First-principles data

hydroxylated m-HfO2(001) with 7.6 bridging OH per nm², reaction O-H* + O-AlMe2* → (O)2AlMe* + CH4 (later ligand exchange; following O-H* + AlMe3 → O-AlMe2* + CH4; the grafted Al is bonded to two O and one OH of the surface), 1.06 nm² supercell by rev-vdW-DF2//r2SCAN+rVV10 (remark: not checked against measurements; other bonds change too) → energy of the separated products relative to the initial state -0.95 eV, reaction energy to the adsorbed products, before desorption -1.15 eV, desorption energy of the gaseous byproduct 0.21 eV
CH2 adsorbate on Rh(100) by optB88-vdW//rev-vdW-DF2 (remark: the same calculation in rev-vdW-DF2 missed its lab check) → energy of formation from CH4(g) and H2(g) 0.69 eV